clean Mo(110) vs. β-Si₃N₄(0001) bearing 6.0 OH/nm² and 6.0 NH/nm², initial uptake of MoO2Cl2 after the inhibitor (dimethylamino)trimethylsilane (100 Pa; a full layer wherever it stays), precursor pressure at the surface 10 Pa by transition-state theory on r²SCAN+rVV10 (no better than guessing on published processes) (remark: this method missed its lab check on sticking probabilities; first steps on ideal surfaces, not a film's selectivity; the slab has a lower form; this approach missed its lab check on selectivity; uptake on Mo(110) may be too high; uptake on hydroxylated Si3N4 is rough) → base-10 logarithm of the Mo(110)-to-hydroxylated-Si₃N₄ uptake rate ratio at 250 °C 11.9, base-10 logarithm of the Mo(110)-to-hydroxylated-Si₃N₄ uptake rate ratio at 400 °C 10.2, base-10 logarithm of the Mo(110)-to-hydroxylated-Si₃N₄ uptake rate ratio at 550 °C 9.1